At the TM level, Li2BaCd2Ge2 in R-3m shows a density of states within about 0.2 eV of the Fermi level of 0.252 states/eV per atom.
According to PBEsol, a 2D sheet of HfTiSe2Te2 in Cm, #8 (number of layers: 2) has a density of states within about 0.2 eV of the Fermi level of 0.246 states/eV per atom.
At the HSE06 level, TiRuAgAl(100) surface in I-4m2, #119 (3.7 Å thin film) (remark: doubtful) shows a density of states within about 0.2 eV of the Fermi level of 0.304 states/eV per atom.
At the r²SCAN level, a slab cut parallel to the (10-10) plane of Sr2Ag6Sn (around 10 Å in thickness, indices relative to the ordered structure's axes) shows a density of states within about 0.2 eV of the Fermi level of 0.415 states/eV per atom.
According to HSE06, MnFe7(100) surface in I4/mmm, #139 (3.9 Å thin film) has a density of states within about 0.2 eV of the Fermi level of 0.351 states/eV per atom, a spin polarisation near the Fermi level of -18.85 % and a largest spin moment on one atom of 3.930 μB.
According to PBEsol, Zr2Co2Al(010) surface in Immm, #71 (15.6 Å thin film) has a density of states within about 0.2 eV of the Fermi level of 0.871 states/eV per atom.
According to r²SCAN, delta-Pd2Al3(10-10) surface (7.3 Å thin film) has a density of states within about 0.2 eV of the Fermi level of 0.319 states/eV per atom.
At the r²SCAN level, ScCoBN(100) surface in P4/nmm, #129 (6.6 Å thin film) shows a density of states within about 0.2 eV of the Fermi level of 0.372 states/eV per atom.
According to LDA, Ag3Sn(100) surface in Imm2, #44 (7.8 Å thin film) has a density of states within about 0.2 eV of the Fermi level of 0.344 states/eV per atom.
According to PBEsol, Fe2Ir(001) surface in Cmcm, #63 (8.0 Å thin film) (remark: not the ground state; doubtful) has a density of states within about 0.2 eV of the Fermi level of 1.235 states/eV per atom, a spin polarisation near the Fermi level of 1.66 % and a largest spin moment on one atom of 2.476 μB.
At the HSE06 level, the (101) surface of Mn2FeB2 in P4/mbm (6.4 Å film) shows a density of states within about 0.2 eV of the Fermi level of 0.297 states/eV per atom, a spin polarisation near the Fermi level of 6.47 % and a largest spin moment on one atom of 3.653 μB.
At the HSE12s level, WMo(100) surface in P4/nmm, #129 (11.1 Å thin film) (remark: doubtful) shows a density of states within about 0.2 eV of the Fermi level of 0.560 states/eV per atom.
According to HSE06, a slab cut parallel to the (001) plane of Fe4Al3 (~10 Å thick ({100} of the parent cubic lattice), outermost Al replaced by In) has a density of states within about 0.2 eV of the Fermi level of 0.405 states/eV per atom, a spin polarisation near the Fermi level of -12.61 % and a largest spin moment on one atom of 2.943 μB.
According to PBEsol, a slab cut parallel to the (100) plane of CuAl8 (~8 Å thick ({110} of the parent cubic lattice), outermost Al replaced by Co) has a density of states within about 0.2 eV of the Fermi level of 0.876 states/eV per atom, a spin polarisation near the Fermi level of -38.63 % and a largest spin moment on one atom of 0.567 μB.
According to PBEsol, RhCu4Al5(110) surface in P4/m, #83 (4.6 Å thin film) has a density of states within about 0.2 eV of the Fermi level of 0.468 states/eV per atom.
At the BEEF-vdW level, LaPtAlSi2 in I4mm, #107 shows a density of states within about 0.2 eV of the Fermi level of 0.369 states/eV per atom.
According to TM, BaPdZn2 in Cmcm has a density of states within about 0.2 eV of the Fermi level of 0.492 states/eV per atom.
At the LDA level, MgTi2Mo in P4/mmm, #123 shows a density of states within about 0.2 eV of the Fermi level of 1.091 states/eV per atom and a mean Fermi velocity of 2.534 10⁵ m/s.
At the PBEsol level, TaNb2Mo3(010) surface in Cmmm, #65 (9.2 Å thin film) shows a density of states within about 0.2 eV of the Fermi level of 0.818 states/eV per atom.
At the r²SCAN level, Mn3Pt2Ni5(110) surface in Pmmm, #47 (4.2 Å thin film) shows a density of states within about 0.2 eV of the Fermi level of 0.654 states/eV per atom, a spin polarisation near the Fermi level of -46.14 % and a largest spin moment on one atom of 4.024 μB.
According to PBEsol, Pt2Sn3 in R-3c, #167 (remark: doubtful) has a density of states within about 0.2 eV of the Fermi level of 0.356 states/eV per atom.
At the HSE06 level, Rh2CuAl3 in P4/mmm, #123 shows a density of states within about 0.2 eV of the Fermi level of 0.180 states/eV per atom.
At the r²SCAN level, Nb4N5(110) surface in I4/m, #87 (4.8 Å thin film) shows a density of states within about 0.2 eV of the Fermi level of 0.327 states/eV per atom.
At the r²SCAN level, IrRh4(110) surface in I4/m, #87 (12.7 Å thin film) shows a density of states within about 0.2 eV of the Fermi level of 1.376 states/eV per atom.